Simulation summary

crystal & space group & system & method & m$_h$* (harmonic average over directions) [m_e] \\
\hline
Sb$_2$Sn$_2$O$_7$ & Fd-3m & - & BLYP & 2.723 \\
InAlSe$_2$ & - & freestanding sheet & DFT (PBEsol) & 3.113 \\